DFT results

Within r²SCAN + spin-orbit coupling, Al$_{2}$AuCuO$_{4}$ [P-6m2, hexagonal] (remark: The undoped crystal's own electrons and holes change the coefficient by 10 μV/K or more up to 10¹⁸ per cm³ at 900 K, and the second set's often at heavier doping and lower temperature too. Those values hang on the gap, and on giving electrons and holes the same relaxation time. r2SCAN usually makes a gap too narrow. HSE06 gives these bands a gap of 2.11 eV) is found to have a Seebeck coefficient S of the undoped material at 600 K of 23 μV/K.